When a Si atom (bonded to 1 O at 1.61 Å, 1 F at 1.62 Å and 2 Si at 2.30 to 2.31 Å; bonded to the added F; 2.6 Å into the Si from the interface) at a regular Si-Si bond with added 2 F (charge 0; 0.6 Å into the Si from the interface) in a stack of SiO2 on Si(001) (model 3) is calculated with HSE06 ΔSCF (remark: atoms' shifts narrowly missed their lab check; one small model of the interface; atoms move off their sites; the frozen core made Si's shifts 12% too large in test molecules), the Si 2p BE shift (zero at the mean line inside defect-free Si) is 1.75 eV. We ran r²SCAN ΔSCF on HSE06 geometries on a Si atom (bonded to 1 F at 1.57 Å and 3 O at 1.60 to 1.62 Å; bonded to the added F; 3.7 Å into the amorphous SiO2 from the interface at the Si face (0001) of 4H-SiC) at an O dangling bond (backed by one Si) with F in place of the O (charge 0; 3.3 Å into the amorphous SiO2 from the interface at the Si face (0001) of 4H-SiC) in a stack of SiO₂/4H-SiC structure with polar interfaces (remark: atoms' shifts narrowly missed their lab check; one small model of the interface; the frozen core made Si's shifts 12% too large in test molecules) and found that its XPS binding-energy shift of Si 2p from the same atom's defect-free value is 0.73 eV.